Computed values

thermal ALD Ir on Ir(111) (pulse sequence Ir(EtCp)(CO)2 → CH3CH2I → H2), doses: 10 Pa for 2 s then 100 Pa for 10 s then 100 Pa for 10 s, with 5 s purges by a mean-field microkinetic model on rev-vdW-DF2 (worse than guessing on published processes) (remark: this model missed its lab check; the precursor already loosens a ligand as it lands; the model has no sink for the precursor's carbon, so any that stays limits growth; no growth of Ir, with solid C favoured; that may be false, as this functional puts deposition too far uphill; not yet steady) -> net Ir growth per cycle (100 °C) 0.020 atoms/nm²
amorphous In-Ga mixed oxide with a molar In-to-Ga ratio of 1:1, In atom (neighbours O at 2.15, 2.16, 2.19, 2.22 and 2.25 Å; nearest metal Ga at 3.20 Å; 4.97 Å from the defect) at an O vacancy (charge +1; the missing O was bonded to 2 In and 1 Ga; nearest metals In at 1.9 Å, In at 2.0 Å, Ga at 2.3 Å, Ga at 3.6 Å and Ga at 3.6 Å) by LAK on r2SCAN geometries (remark: a learned potential made the glass; this form is never the stable one in HSE06) -> net s spin on the atom (in its PAW sphere) 0.003 electrons, net p spin on the atom (in its PAW sphere) 0.001 electrons, net d spin on the atom (in its PAW sphere) 0.000 electrons
Re single atom + V_S(top) in free-standing 1H-WS2 monolayer by HSE06+rVV10 on r2SCAN+rVV10 geometries (remark: the same calculation in r2SCAN+rVV10 missed its lab check) -> energy relative to an adatom on the pristine sheet (at its deepest site) -3.76 eV, energy relative to an adatom on the pristine sheet (at the transition state for passing through) 0.70 eV
perfect crystal of bcc Mo, strained in tension perpendicular to (111) at 0 K, lateral lattice vectors frozen, shear not allowed, minimal cell and hence no slip, tensile stress > 0 by RPBE -> normal stress (at 18% strain) 34.7 GPa, normal stress (at 21% strain) 36.8 GPa, normal stress (at 24% strain) 38.4 GPa, normal stress (at 27% strain) 39.7 GPa, normal stress (at 30% strain) 40.3 GPa, normal stress (at 31.5% strain) 40.3 GPa
low-cristobalite SiO2(101) with 4.9 single silanol groups per square nanometre, reaction OH* + MeSO3H → O3SMe* + H2O (surface group's replacement), cell cross-section 1.63 nm² parallel to the surface by HSE06-D3(BJ)//r2SCAN+rVV10 (remark: not checked against measurements) -> activation barrier (from the adsorbed state) 0.95 eV, transition-state energy (relative to the separated reactants) -0.14 eV, reverse barrier (from the adsorbed products) 0.77 eV
Cl on O's site in amorphous InGaZnO4 of low density (4.75 g/cm³), at an O site originally bonded to Zn at 2.06 Å, In at 2.07 Å, In at 2.09 Å, Fermi level at the conduction band minimum, against ½Cl2 and ½O2 by HISS (remark: a learned potential made the glass; not checked against measurements; one site in one model; the ion has left its site, so it's more like an interstitial near a neutral vacancy) -> formation energy (charge -1) 0.65 eV
fluorinated α-Al2O3(0001) with 15.3 F/nm², reaction Al* + 3 F* + 2 SiBr4(g) → Al vacancy + AlFBr2(g) + 2 SiFBr3(g) at a top Al atom (originally bonded to 3 O and 3 F), simulation cell with a 1.37 nm² cross-section parallel to the surface by r2SCAN+rVV10 (remark: this method missed its lab check on which materials etch) -> overall reaction energy per atom removed 4.20 eV
SiIN(CH3)2* → SiN(CH3)2* + I* on Si-terminated TiSi(210) (b < c < a) by optB88-vdW//rev-vdW-DF2 (remark: the same calculation in rev-vdW-DF2 missed its lab check; the top lies below the separated reactants or products) -> activation barrier from the adsorbed reactant 0.00 eV
monoclinic HfO2, gold-on-hafnium substitution (AuHf), N↑ − N↓ equivalent to 1 μB at q = 0 and 0 μB at q = -1 by DD-r2SCAN (remark: one charge is never the lowest (negative U); the host also self-traps holes; such values missed their lab check) -> vertical emission energy if radiative (hole capture at charge -1) 0.32 eV, vertical photoionization energy (hole release from charge 0) 3.12 eV
gas-phase reaction AgCl → Ag + Cl by ωB97M-V//PBE0-D3(BJ) -> bond dissociation enthalpy at 298 K 326.7 kJ/mol, Gibbs energy of reaction at 298 K and 1 bar 299 kJ/mol, Gibbs energy of reaction at 500 K and 1 bar 280 kJ/mol, Gibbs energy of reaction at 700 K and 1 bar 261 kJ/mol
second transition state for cleavage of the Si-N bond in the silicon nitride cluster model Si(NH2)F2-NH2 by aqueous HF2⁻, 3 further explicit waters, etchant at 1 mol/L, associative path; at this point: 2 H transfers by ωB97M-V/SMD//B3LYP-D4 -> Si-N Wiberg bond order (bond to the leaving group) 0.64, intrinsic atomic orbital charge on the central Si 1.93 e, intrinsic atomic orbital charge on the leaving N -0.94 e
beta-Si3N4, boron-on-nitrogen substitution (BN), substitutional on Wyckoff letter c (multiplicity 2), silicon coordination number 3, mean neighbour distance 1.73 Å by DFT-r2SCAN -> Bader charge of the B atom (defect charge +2) -0.55 e, Bader charge of the B atom (defect charge +1) -1.17 e, Bader charge of the B atom (defect charge 0) -1.77 e, Bader charge of the B atom (defect charge -1) -2.53 e, Bader charge of the B atom (defect charge -2) -2.98 e